Within scalar-relativistic LDA, an isolated system of one neutral cadmium atom and one neutral hafnium atom (lowest electronic state found, spin-unrestricted) (remark: unlike r2SCAN's) is found to have an excess of α over β electrons at an interatomic distance of 2 Å of 2.
an isolated pair of neutral Mn and Tl atoms (lowest electronic state found, spin-unrestricted) was studied in scalar-relativistic ωB97M-V (remark: unlike r2SCAN's), where its excess of α over β electrons at an interatomic distance of 1.2 Å equals 4 and its excess of α over β electrons at an interatomic distance of 1.5 Å equals 2.
Within scalar-relativistic r²SCAN, an isolated system of one neutral strontium atom and one neutral thallium atom (lowest electronic state found, spin-unrestricted) is found to have an excess of α over β electrons at an interatomic distance of 0.8 Å of 1, an excess of α over β electrons at an interatomic distance of 0.9 Å of 1, an excess of α over β electrons at an interatomic distance of 1 Å of 1, an excess of α over β electrons at an interatomic distance of 1.1 Å of 1, an excess of α over β electrons at an interatomic distance of 1.2 Å of 1 and an excess of α over β electrons at an interatomic distance of 1.3 Å of 1.
an isolated pair of neutral H and Fe atoms (lowest electronic state found, spin-unrestricted) was studied in scalar-relativistic r²SCAN, where its excess of α over β electrons at an interatomic distance of 0.6 Å equals 3, its excess of α over β electrons at an interatomic distance of 0.7 Å equals 3, its excess of α over β electrons at an interatomic distance of 0.8 Å equals 3, its excess of α over β electrons at an interatomic distance of 0.9 Å equals 3, its excess of α over β electrons at an interatomic distance of 1 Å equals 3 and its excess of α over β electrons at an interatomic distance of 1.1 Å equals 3.
Within scalar-relativistic Hartree-Fock, an isolated system of one neutral yttrium atom and one neutral cadmium atom (lowest electronic state found, spin-unrestricted) (remark: unlike r2SCAN's) is found to have an excess of α over β electrons at an interatomic distance of 0.3 Å of 3, an excess of α over β electrons at an interatomic distance of 0.45 Å of 5 and an excess of α over β electrons at an interatomic distance of 0.5 Å of 5.
an isolated system of one neutral phosphorus atom and one neutral lutetium atom (lowest electronic state found, spin-unrestricted) was studied in scalar-relativistic r²SCAN (remark: spin-contaminated, so the true ground state's may differ), where its excess of α over β electrons at an interatomic distance of 1.4 Å equals 0.00, its excess of α over β electrons at an interatomic distance of 1.5 Å equals 0.00 and its excess of α over β electrons at an interatomic distance of 1.6 Å equals 0.00.
an isolated pair of neutral Na and Sc atoms (lowest electronic state found, spin-unrestricted) was studied in scalar-relativistic CCSD(T) (remark: unlike r2SCAN's), where its excess of α over β electrons at an interatomic distance of 0.125 Å equals 0.00, its excess of α over β electrons at an interatomic distance of 0.15 Å equals 0.00, its excess of α over β electrons at an interatomic distance of 0.2 Å equals 2, its excess of α over β electrons at an interatomic distance of 1 Å equals 2, its excess of α over β electrons at an interatomic distance of 1.1 Å equals 2 and its excess of α over β electrons at an interatomic distance of 1.2 Å equals 2.
an isolated system of one neutral tellurium atom and one neutral osmium atom (lowest electronic state found, spin-unrestricted) was studied in scalar-relativistic r²SCAN, where its excess of α over β electrons at an interatomic distance of 0.4 Å equals 0.00, its excess of α over β electrons at an interatomic distance of 0.45 Å equals 0.00, its excess of α over β electrons at an interatomic distance of 0.5 Å equals 2, its excess of α over β electrons at an interatomic distance of 0.7 Å equals 2, its excess of α over β electrons at an interatomic distance of 0.8 Å equals 2 and its excess of α over β electrons at an interatomic distance of 0.9 Å equals 2.
an isolated pair of neutral Be and K atoms (lowest electronic state found, spin-unrestricted) was studied in scalar-relativistic Hartree-Fock (remark: unlike r2SCAN's), where its excess of α over β electrons at an interatomic distance of 0.1 Å equals 5 and its excess of α over β electrons at an interatomic distance of 1.8 Å equals 3.
Within scalar-relativistic r²SCAN, an isolated system of one neutral potassium atom and one neutral ruthenium atom (lowest electronic state found, spin-unrestricted) is found to have an excess of α over β electrons at an interatomic distance of 2.2 Å of 3, an excess of α over β electrons at an interatomic distance of 2.4 Å of 3 and an excess of α over β electrons at an interatomic distance of 2.6 Å of 3.
Within scalar-relativistic MP2, an isolated system of one neutral oxygen atom and one neutral lead atom (lowest electronic state found, spin-unrestricted) (remark: unlike r2SCAN's) is found to have an excess of α over β electrons at an interatomic distance of 1.1 Å of 0.00.
Within scalar-relativistic r²SCAN, an isolated pair of neutral C and Br atoms (lowest electronic state found, spin-unrestricted) is found to have an excess of α over β electrons at an interatomic distance of 0.9 Å of 1, an excess of α over β electrons at an interatomic distance of 1 Å of 1, an excess of α over β electrons at an interatomic distance of 1.1 Å of 1, an excess of α over β electrons at an interatomic distance of 1.2 Å of 1, an excess of α over β electrons at an interatomic distance of 1.3 Å of 1 and an excess of α over β electrons at an interatomic distance of 1.4 Å of 1.
an isolated system of one neutral arsenic atom and one neutral barium atom (lowest electronic state found, spin-unrestricted) was studied in scalar-relativistic PBE0 (remark: unlike r2SCAN's), where its excess of α over β electrons at an interatomic distance of 0.7 Å equals 3.
an isolated system of one neutral lithium atom and one neutral yttrium atom (lowest electronic state found, spin-unrestricted) was studied in scalar-relativistic Hartree-Fock (remark: unlike r2SCAN's), where its excess of α over β electrons at an interatomic distance of 0.45 Å equals 4.
an isolated system of one neutral nitrogen atom and one neutral scandium atom (lowest electronic state found, spin-unrestricted) was studied in scalar-relativistic CCSD(T) (remark: unlike r2SCAN's), where its excess of α over β electrons at an interatomic distance of 0.4 Å equals 2 and its excess of α over β electrons at an interatomic distance of 0.45 Å equals 2.
Within scalar-relativistic LDA, an isolated system of one neutral lithium atom and one neutral cesium atom (lowest electronic state found, spin-unrestricted) (remark: unlike r2SCAN's) is found to have an excess of α over β electrons at an interatomic distance of 1.4 Å of 0.00, an excess of α over β electrons at an interatomic distance of 1.5 Å of 0.00, an excess of α over β electrons at an interatomic distance of 1.6 Å of 0.00, an excess of α over β electrons at an interatomic distance of 1.8 Å of 0.00 and an excess of α over β electrons at an interatomic distance of 2 Å of 0.00.